{"formula": "β-Si3N4(10-10) with 4.5 NH2 and 4.5 NH per nm²", "case": "etch step (*N)3Si(NH2) + HF(g) → (*N)3SiF + NH3(g) (HF replacing NH2, with a neighbouring group of the surface as the proton's relay), 1.32 nm² cell", "xc": "HSE06-D3(BJ)//r2SCAN+rVV10", "remark": "r2SCAN+rVV10 missed its lab check on barriers; a higher saddle may lie on the way; the saddle covers only part of the step", "activation barrier (from the adsorbed state) [eV]": 0.71, "transition-state energy (relative to the separated reactants) [eV]": -0.14, "reverse barrier (from the adsorbed products) [eV]": 1.24}
{"formula": "SiOCH, modeled as methylated amorphous SiO₂ with 2.8 Si-CH₃ and 1.4 OH per nm²", "case": "reaction O-H* + Ru(EtCp)(dmpd) → O-Ru(EtCp)* + Hdmpd (Ru(EtCp)(dmpd) = (2,4-dimethylpentadienyl)(ethylcyclopentadienyl)ruthenium) at a full inhibitor layer of acetic acid (bound by AcOH + OH* → C2H3O2* + H2O; 0.7 per nm²), 1.45 nm² cell", "xc": "HSE06-D3(BJ)//r2SCAN+rVV10", "remark": "not checked against measurements; one patch of a glass that a learned potential made; the slab may have a lower form; the top may be a constrained point on the way into the layer", "transition-state energy (relative to the separated reactants) [eV]": 0.95, "activation barrier (from the adsorbed state) [eV]": 1.73, "shift of the transition-state energy by the inhibitor (inhibited less uninhibited surface, each at its best site) [eV]": 0.62}
{"formula": "gaseous Sn(GeH3)Cl3⁻", "case": "doublet, anion of: trichloro(germyl)tin", "xc": "ωB97X-D3(BJ)", "lowest Hirshfeld spin population on one Cl atom": 0.06, "highest Hirshfeld spin population on one Cl atom": 0.17}
{"formula": "SiH₂I₂ adsorbed on the hydroxylated monoclinic ZrO₂ (1̄11) surface (4.5 bridging OH/nm²)", "case": "coverage 0.75 per nm², intact", "xc": "r2SCAN+rVV10", "remark": "at best metastable, as a reacted form is lower in r2SCAN+rVV10; a bond of the surface opens", "deformation energy of the surface [eV]": 1.44, "deformation energy of the adsorbate [eV]": 2.50, "interaction energy of the deformed adsorbate and surface [eV]": -5.96, "nonlocal dispersion term of the adsorption energy [eV]": -0.47, "zero-point energy change on adsorption [eV]": 0.06, "highest harmonic wavenumber of the adsorbate [cm-1]": 2015}
{"formula": "bare Cu(111)", "case": "ordered monolayer of the phosphonic acid C12H27O3P (R-PO(OH)2 → RPO3* + H2, R = dodecyl), 3.64 molecules per nm², 1 per cell", "xc": "optB88-vdW on rev-vdW-DF2 geometries", "remark": "not checked against measurements; noisy by about 0.05 eV", "work function of the uncoated surface [eV]": 5.08}
{"formula": "Si-Si cleavage reaction between F⁻(aq) and the SiH₂(OH)-Si(OH)₃ cluster model of silicon", "case": "3 further explicit waters, etchant at 1 mol/L, associative path", "xc": "r2SCAN-D4/SMD//B3LYP-D4", "remark": "this method missed its lab check; the vibrations don't confirm a saddle", "Gibbs energy of the first transition state relative to the separated reactants (Si-F forms, 25 °C) [kJ/mol]": 25.3}
{"formula": "Al_Ta substitutional defect in the TaN(001)/m-HfO₂(001)/TaN(001) heterostructure", "case": "in the electrode's outer plane at interface 1, at a site bonded to 4 N + 1 O, 7.5×10¹³ per cm²", "xc": "HSE06", "remark": "one site in one model; unstable Bader basins", "Bader charge of the Al atom [e]": 2.46}
{"formula": "Cu interstitial in a-HfAl₂O₅", "case": "charge -1, Fermi level at mid-gap, mean over cells' lowest sites", "xc": "HSE06 on r2SCAN geometries", "remark": "not checked against measurements; a learned potential made the glass; the glass settled further in some cells", "solution energy (against a free Cu atom) [eV]": 0.47}
{"formula": "ferroelectric LiNbO₃", "case": "Cuᵢ", "xc": "HSE06", "remark": "a lower state may be missing; less sure for a partly filled d or f shell; the host's gap is unsure; the guest may have taken a host atom's site; this method missed its lab check", "transition level above valence band (+3/+2) [eV]": 1.49, "transition level below conduction band (+3/+2) [eV]": 3.74, "transition level above valence band (+2/+1) [eV]": 3.13, "transition level below conduction band (+2/+1) [eV]": 2.10, "transition level above valence band (+1/0) [eV]": 4.50, "transition level below conduction band (+1/0) [eV]": 0.73}
{"formula": "amorphous In₂O₃", "case": "H atom (of a hydroxyl; nearest O at 0.978 and 2.22 Å; its O has In at 2.27 Å (which has 6 O), In at 2.33 Å (6 O)) at interstitial H (charge +1; as a hydroxyl; nearest metals In at 2.6 Å, In at 2.8 Å, In at 2.9 Å, In at 3.2 Å and In at 3.3 Å)", "xc": "LAK on r2SCAN geometries", "remark": "such values missed their lab check, which had only other elements; a learned potential made the glass", "quadrupole coupling C_Q of ²H [MHz]": 0.266, "field-gradient asymmetry η": 0.04}
{"formula": "clean Mo(110) single-crystal surface", "case": "ordered monolayer of the amine C8H19N (R-NH2 → RNH2*, R = octyl), 4.77 molecules per nm², 1 per cell", "xc": "rev-vdW-DF2", "number of gauche bonds in the tails [per cell]": 0, "mean number of bonds to the surface [per molecule]": 1, "bond length from the molecule's N to the surface's Mo [Å]": 2.34}
{"formula": "wurtzite GaN", "sg": "P63mc", "case": "S on N's site, with the pure elements as reservoirs", "xc": "r2SCAN with HSE06 band edges", "remark": "not converged with the cell's size; not checked against measurements", "formation energy with Fermi level in mid gap [eV]": 0.59, "most stable charge with Fermi level in mid gap [e]": 1}
{"formula": "the gas-phase reaction NbCl → Nb + Cl", "xc": "a collision-limit estimate on ωB97M-V//PBE0-D3(BJ)", "remark": "not checked against measurements; spin-orbit coupling is treated only roughly", "log10 of an upper bound on the high-pressure rate constant in s⁻¹ (200 °C)": -33.6, "log10 of an upper bound on the high-pressure rate constant in s⁻¹ (300 °C)": -25.1, "log10 of an upper bound on the high-pressure rate constant in s⁻¹ (400 °C)": -19.2}
{"formula": "H-covered Si(001)-2×1, strained by +3.0% in its plane", "case": "reaction Si2H6(g) + H* → SiH3* + SiH4(g) (exchange with a surface group; the molecule's Si atom gives one of its own H atoms to the leaving group, and takes the surface's) at a surface Si atom, 2.51 nm² cell", "xc": "rev-vdW-DF2//r2SCAN+rVV10", "remark": "not checked against measurements", "activation barrier (from the adsorbed state) [eV]": 1.77, "transition-state energy (relative to the separated reactants) [eV]": 1.38, "reverse barrier (from the adsorbed products) [eV]": 1.94, "overall barrier (largest rise from any state to a later one, desorption included) [eV]": 1.77}
{"formula": "gas-phase dissociative electron attachment e⁻ + B(SiMe3)Cl2 → B(SiMe3)Cl + Cl⁻", "xc": "ωB97M-V//ωB97X-D3(BJ)", "remark": "not checked against measurements", "thermochemical threshold energy at 0 K [eV]": 1.59}
{"formula": "a shorted capacitor of wurtzite AlN (0001) between VN(110) electrodes", "case": "8 cation planes thick, rock-salt VN strained to fit the film, abrupt single-domain model", "xc": "r2SCAN+rVV10", "remark": "the same calculation in HSE06 missed its lab check; the electrode is strained by up to 7.3%; an electrode reconstructed", "electron barrier (interface that the polarization points away from) [eV]": 3.03, "electron barrier (interface that the polarization points toward) [eV]": 2.52, "hole barrier (interface that the polarization points away from) [eV]": 1.88, "hole barrier (interface that the polarization points toward) [eV]": 2.40}
{"formula": "reaction TiBr4* + Si* → TiBr3* + SiBr* on Si/Ti-terminated C54-TiSi2(131) (axes a < b < c)", "xc": "RPBE//rev-vdW-DF2", "activation barrier from the separately adsorbed reactants [eV]": 1.08}
{"formula": "F dopant at the O site of amorphous In-Ga-O with cation ratio In:Ga = 1:2", "case": "mean over 3 sites with 1 In + 1 Ga around the defect's anion, Fermi level at the conduction band minimum, against ½F2 and ½O2", "xc": "HSE06", "remark": "a learned potential made the glass; not checked against measurements; some sites trap no further electrons", "formation energy (charge +1) [eV]": -0.59}
{"formula": "regular Ga–O bond near the interface between amorphous InGaZn₄O₇ and amorphous HfO₂ on top of it", "case": "2.1 Å into the amorphous InGaZn4O7 from interface 1, total charge 0, reaction: Ga-O + H2 → Ga-H + H-O", "xc": "r2SCAN+rVV10 + transition-state theory with a kT/h prefactor", "remark": "one path at one site in one model; not checked against measurements", "log10 of the zero-point-corrected forward rate per second (at 125 °C)": 10.5, "log10 of the zero-point-corrected forward rate per second (at 400 °C)": 11.7}
{"formula": "gaseous CHF2⁺", "case": "singlet, cation of: difluoromethyl radical", "xc": "ωB97X-D3(BJ)", "Hirshfeld charge on the C atom [e]": 0.51, "Hirshfeld charge on the H atom [e]": 0.20, "Hirshfeld charge on each F atom [e]": 0.15}
{"formula": "electron-induced heterolytic cleavage VH₄ → VH₃⁺ + H⁻ with isomerization of the cation in the gas phase", "xc": "ωB97M-V//ωB97X-D3(BJ)", "remark": "not checked against measurements", "thermochemical threshold energy at 0 K [eV]": 7.73}
{"formula": "Pca2_1 HfO₂ (111) slab in vacuum (4 cation layers)", "case": "polar axis c, 1×2 cell, with 1 × (O²⁻ added on the positive face and O²⁻ taken off on the negative face) per 90 Å² cell", "xc": "PBEsol on r2SCAN+rVV10 geometries", "remark": "not checked against measurements", "surface energy (mean of both faces) [J/m2]": 1.34, "energy relative to the bulk monoclinic (P21/c) phase [meV per cation]": 529.1, "energy of the crystal that it was cut from relative to the bulk monoclinic (P21/c) phase [meV per cation]": 60.0, "energy change from the bare film (per pair of charges put on the faces, negative if favorable) [eV]": -0.529, "vacuum level at the polarization's positive face minus that at its negative face [eV]": 0.33}
{"formula": "low-density a-InGaZnO₄ model with ρ = 5.53 g·cm⁻³", "case": "24 Ga atoms, defect-free, quenched sample 3", "xc": "HSE06 on r2SCAN geometries", "remark": "such values missed their lab check; a learned potential made the glass", "mean size of the quadrupole coupling C_Q of ⁷¹Ga (over all) [MHz]": 16.7, "mean size of the quadrupole coupling C_Q of ⁷¹Ga (over the 19 bonded to 4 O) [MHz]": 17.1, "mean size of the quadrupole coupling C_Q of ⁷¹Ga (over the 5 bonded to 5 O) [MHz]": 15.2}
{"formula": "gas-phase GaFI₂ fragmenting into GaI₂ and atomic fluorine", "xc": "ωB97M-V//ωB97X-D3(BJ)", "remark": "not checked against measurements", "bond dissociation energy at 0 K [eV]": 5.02}